Calculated properties

| compound | space group | case | theory | remark | result |
|---|---|---|---|---|---|
| clean C54-TiSi₂(001) | - | C atom (bonded to 3 F and C; C-F 1.32 to 1.41 Å, C-C 1.52 Å) of intact adsorbed hexafluoroacetylacetone (enol), 0.64 nm⁻² coverage | RPBE ΔSCF on r2SCAN+rVV10 geometries | its lab check passed, but had no case like this; the thin slab distorts; the surface is metastable, as it has a lower form | core-level C 1s binding energy (from the Fermi level, calibrated to one measured line) 291.93 eV |
| fcc Ir symmetric tilt Σ5 (210)/[001] GB with Si solute | - | one impurity atom per 0.83 nm² | DFT-PBEsol | the same calculation in r2SCAN missed its lab check | segregation energy from a substitutional site in bulk Ir (negative if bound) (most stable site) -1.28 eV |
| underdense amorphous InGaZnO₄ of density 5.24 g/cm³ | - | O atom (bonded to 2 In and 2 Zn; 3.90 Å from the defect) at interstitial H (charge +1; as a hydroxyl; nearest metals Zn at 2.5 Å, Zn at 2.5 Å, In at 2.8 Å, In at 2.8 Å and Ga at 2.9 Å) | HSE06 on r2SCAN geometries | such values missed their lab check; a learned potential made the glass; includes a lasting rearrangement of the glass; the sign means little, as η is near 1 | quadrupole coupling C_Q of ¹⁷O 2.07 MHz |
| gas-phase dissociative ionization e⁻ + IrMeCl → IrMe⁺ + Cl + 2 e⁻ | - | - | r2SCAN-D4//ωB97X-D3(BJ) | not checked against measurements; a ground state's spin is unsure | thermochemical threshold energy at 0 K 11.76 eV |
| C_Co defect 0.9 Å beneath the Co/Si-terminated (100) surface of CoSi | - | C moves off-site on relaxation | rev-vdW-DF2 | this method missed its lab check on pure metals; reference state: run without spin, though it may be magnetic | segregation energy (from the like site 4.3 Å deep, negative if this site is favored) -1.50 eV |
| α-quartz SiO₂ | - | F interstitial adjacent to the H interstitial, charge +1, spin 1/2, about C1 symmetry, nucleus: O with 2 Si at 1.69 to 1.81 Å, with the most spin | r2SCAN on HSE06 geometries | HSE06, which gave the structure, may spread the hole too far | quadrupole coupling eQVzz/h of ¹⁷O -11.1 MHz; net spin on the atom (in its Voronoi cell) 0.728 electrons |
| monoclinic HfO₂ | P2₁/c, #14 | substitutional Fe impurity at the Hf site, net magnetization 5 μB (q = -1), 4 μB (q = -2) | DD-r2SCAN | - | transition level above valence band (-1/-2) 4.12 eV; transition level below conduction band (-1/-2) 2.46 eV |
| isolated neutral V–Mn atom pair | - | lowest state identified, atoms colliding head-on, vs. initial relative kinetic energy | scalar-relativistic r2SCAN | not checked against measurements; r2SCAN's free V atom has a configuration that isn't the lowest in CCSD(T) | distance of closest approach (at 1 eV) 1.396 Å; distance of closest approach (at 3 eV) 1.332 Å; distance of closest approach (at 10 eV) 1.216 Å; distance of closest approach (at 30 eV) 1.069 Å; distance of closest approach (at 100 eV) 0.870 Å |
| the coincidence interface of Cu(111) with Ta-terminated trigonal Ta2N(0001) | - | matched at 13:9 surface cells, rotated by 13.9°, Ta2N strained by -1.2% and -1.2% | RPBE | the same calculation in r2SCAN missed its lab check; an idealized interface | work of adhesion 3.21 J/m² |
| CoSi2 | Fm-3m | Sn on Co's site | DFT-r2SCAN | not checked against measurements | formation energy relative to that of Sn's most stable site (extreme Co-rich limit, where a native defect costs no energy) 1.84 eV; formation energy relative to that of Sn's most stable site (extreme Si-rich limit, where a native defect costs no energy) 0.44 eV; formation energy relative to that of Sn's most stable site (chemical potentials midway between their two extremes) 1.14 eV |
| alpha-Al₂O₃ | R3̄c, #167 | substitutional Ga impurity at the Al site, charge +1, spin 1/2, about C1 symmetry, nucleus: Al with 6 O at 1.83 to 2.03 Å, 2.03 Å from the atom with the most spin | r2SCAN on HSE06 geometries | - | quadrupole coupling eQVzz/h of ²⁷Al 3.40 MHz; net spin on the atom (in its Voronoi cell) -0.004 electrons |
| reaction in water with HF and Si(OH)₃(OGe(OH)₃) as reactants and Si(OH)₄ and GeF(OH)₃ as products | - | solutes in molecular (undissociated) form, 1 M in pure water, implicit solvation only | LC-ωPBE-D3(BJ)/SMD//B3LYP-D4 | checked against only a few measurements; the continuum hydrates HF too weakly | Gibbs energy of reaction at 25 °C -25.0 kJ/mol |